DFT results

MACE-MPA-0+D3(BJ) (machine-learned potential) gives a neutral O vacancy defect (site 3 of 3) in Mg$_{4}$H$_{2}$O$_{5}$ (P$\bar{3}$m1, trigonal) (44-site supercell, all Δμ = 0 relative to the elemental phases) a formation energy E$_{f}$ of 7.83 eV.

GGA-PBEsol gives the CuTaS$_{3}$ (001) surface (Pnma, orthorhombic) (film thickness 5.8 Å) an ionization potential of 5.45 eV.

rSCAN predicts that Zn substituting for Al in AlB$_{2}$P$_{3}$ (P3m1, trigonal) (site fraction 1/4) has a calculated energy gap between occupied and unoccupied states of 0.000 eV.

GGA-PBE gives a neutral native In interstitial in InAlN$_{2}$ (P3m1, trigonal) (36-site supercell, all Δμ = 0 relative to the elemental phases) (remark: doubtful: it includes the strain energy of another functional's geometry) a formation energy E$_{f}$ of 9.03 eV.

When Cs2SnI6 (Fm-3m) is measured, the ionisation energy is 5.92 eV (approximate value, X-ray photoelectron spectroscopy). PBE0@PBE predicts that the (111) surface of Cs2SnI6 (Fm-3m) (7.0 Å film) has an ionization potential of 6.86 eV.

GGA-PBE predicts that HfZrO$_{4}$ (P2$_{1}$/m, monoclinic) has a unit cell dimension a of 6.370 angstrom, a b lattice parameter of 3.607 angstrom, a cell length c of 6.373 angstrom, a density ρ of 8.112 g/cm3, a mean NN distance of 2.069 angstrom and an interaxial angle β in the conventional cell of 111.1 deg.

HSE06@PBE gives the Ga$_{2}$Al$_{2}$PN$_{3}$ (110) surface (Fmm2, orthorhombic) (film thickness 7.2 Å) a calculated min. direct gap of 1.529 eV.

PBE+D3(BJ) gives Si substituting for Al (site 1 of 3) in GaAl$_{3}$O$_{6}$ (R3, rhombohedral) (doped with 16.7% silicon) (remark: doubtful) a net spin magnetisation per cell of 0.440 μ_B and a max. atomic spin moment m$_{s}$ of 0.078 μ_B.

r2SCAN+D4 gives a neutral Gd-on-Li antisite in LiGdSe2 (R-3m) (28-atom cell) (remark: doubtful) a net spin magnetisation per cell of 56.74 μ_B and a max. atomic spin moment m$_{s}$ of 7.034 μ_B.

AM05 gives the (010) surface of HfTiN (Cmmm) (7.5 Å film) an electronic DOS in a window of about ±0.2 eV centered on the Fermi energy of 0.930 states/eV per atom.

SevenNet-0 (machine-learned potential) gives Y4Ti3NiO12 (P-1) (remark: not the ground state) a VRH shear modulus G of 58.14 GPa, an isotropic Young's modulus in the Voigt–Reuss–Hill (VRH) scheme of 155.9 GPa, a maximum zone-centre phonon frequency ω$_{max}$ of the modelled cell of 528.9 1/cm, a mixing energy relative to YTiO$_{3}$ and YNiO$_{3}$ in the Pnma structure of -136.5 meV atom⁻¹, a ν$_{H}$ of 0.341 and an isotropic aggregate V$_{P}$ of 6.718 km s⁻¹.

PBE+D3(BJ) gives an atomically thin sheet of In$_{2}$SbBi (P4mm, tetragonal) (N = 2 layers) (remark: doubtful) a cleavage energy E$_{cl}$ of 1.01 J/m².

GGA-PBEsol predicts that the (010) surface of WMoSi4 (Cmmm) (7.8 Å film) has a mean NN distance of 2.528 angstrom, a slab thickness between the outermost nuclei of 6.318 angstrom and a shortest interatomic distance of 2.512 angstrom.

GGA-PBEsol predicts that a neutral Ta vacancy (site 1 of 2) in Ta2W2MoN5 (P3m1) (40-atom cell, from the pure elements) has a formation energy E$_{f}$ of 0.85 eV.

r²SCAN predicts that Ag substituting for Hg (site 3 of 3) in MgCdHg$_{3}$S$_{5}$ (Imm2, orthorhombic) (doped with 16.7% silver) (remark: doubtful: the moment doesn't fit the electron count, so bands are partly filled on this k-mesh) has a net spin magnetisation per cell of 0.573 μ_B and a max. atomic spin moment m$_{s}$ of 0.103 μ_B.

GGA-PBEsol gives TiHf$_{2}$NbO$_{8}$ (C2/m, monoclinic) (remark: doubtful) an electronic DOS in a window of about ±0.4 eV centered on the Fermi energy of 0.342 states/eV per atom.

PBE+D3(BJ) predicts that a sheet of H2ZnO2 (P-3m1) (3 layers) has a cleavage energy E$_{cl}$ of 0.60 J/m².

WC gives Bi substituting for Ge (site 1 of 2) in SnGe$_{2}$SiO$_{8}$ (Cmm2, orthorhombic) (site fraction 1/4) (remark: doubtful: it includes the strain energy of another functional's geometry) a ΔE$_{sub}$ of 3.88 eV.

GGA-PBE predicts that neutral N on the P site (site 2 of 2) in In$_{3}$NPAs (P3m1, trigonal) (periodic cell with 36 atoms) has an average outward displacement of the defect's nearest neighbors of -0.298 angstrom and a largest displacement of a host atom of 0.328 angstrom.

r²SCAN predicts that the orthorhombic Ni$_{3}$Sn$_{2}$ (001) surface (film thickness 12.3 Å) has a γ$_{surf}$ of 1.28 J/m².

PBE+D3 gives a neutral Zn interstitial in Cd5Zn5S2Te8 (P1) (40-atom cell) a calculated maximum gap around the Fermi energy of 0.743 eV and a calculated energy gap between occupied and unoccupied states of 0.743 eV.

SCAN gives SnGe$_{5}$Si$_{10}$ (P1, triclinic) (remark: doubtful: it includes the strain energy of another functional's geometry) a mixing energy relative to Sn$_{3}$Si$_{5}$ and Ge$_{3}$Si$_{5}$ in the Cm structure of 12.98 meV atom⁻¹.

AM05 gives W substituting for Hf in HfTiN$_{2}$ (C2/m, monoclinic) (doped with 25% tungsten) an electronic DOS in a window of about ±0.4 eV centered on the Fermi energy of 0.363 states/eV per atom.

MS2 gives an atomically thin sheet of Ga$_{8}$TeSe$_{3}$S$_{4}$ (remark: doubtful: it includes the strain energy of another functional's geometry) a formation energy per atom of -0.58 eV per atom.